Q: What does r2SCAN-D4//ωB97X-D3(BJ) give for gaseous Pd(OH)⁺ (triplet, cation of: hydroxopalladium) (remark: the singlet is spin-contaminated, so the true gap is probably about twice this)?
A: The electronic energy of the singlet relative to the triplet is 0.21 eV.

Q: What does r2SCAN-D4//ωB97X-D3(BJ) give for gaseous MoSF⁺ (triplet, cation of: fluorosulfidomolybdenum) (remark: the singlet is spin-contaminated, so the true gap is probably about twice this)?
A: The electronic energy of the singlet relative to the triplet is 0.29 eV.